First-principles data

[DFT-r2SCAN] H-decorated V_O near the interface of SiO2 on relaxed (unstrained) Si0.25Ge0.75(001), d_int = 0.0 Å (in a-SiO2, from interface #1) (remark: one site in one model; the same calculation in HSE06 missed its lab check): energy of the +1/-1 transition level relative to the valence-band edge of Si0.25Ge0.75 = 0.10 eV